DFT results

Crystal  Symmetry  Case  Functional  Remark  Result
C$_{16}$H$_{12}$Se$_{2}$  P2$_{1}$/c, #14  -  r2SCAN+rVV10  doubtful: the result may have an error that comes from the set-up or the analysis  conduction-band effective mass 6.81 mₑ
LiC$_{2}$N$_{3}$  Cmcm, #63  -  PET-MAD-S 1.6+D3(BJ) (machine-learned potential)  -  average volume per atom 11.1 Å^3/atom
Mn$_{5}$Ir  Amm2, #38  -  DFT (r2SCAN)  -  formation energy per atom 0.36 eV per atom
Sc$_{3}$Ir$_{2}$Hg$_{3}$  P$\bar{6}$2m, #189  lattice parameters set to Sc$_{3}$Ir$_{2}$Ag$_{3}$ values  hybrid DFT (HSE06)  -  electronic density of states near the Fermi level (within about 0.2 eV) 0.442 states/eV per atom; arithmetic mean of the Voigt and Reuss shear moduli 58.96 GPa; Young's modulus (Voigt–Reuss–Hill average) 154.9 GPa; elastic stiffness constant C$_{11}$ 230.1 GPa; elastic stiffness constant C$_{12}$ 119.0 GPa; elastic stiffness constant C$_{13}$ 84.24 GPa